Simulation summary

We ran r2SCAN on β1-K2UF6 and found that its VRH shear modulus G is 23.69 GPa, its E_Hill is 61.78 GPa, its elastic modulus C11 is 79.35 GPa, its elastic modulus C12 is 39.03 GPa, its elastic modulus C13 is 25.95 GPa and its elastic modulus C33 is 139.0 GPa.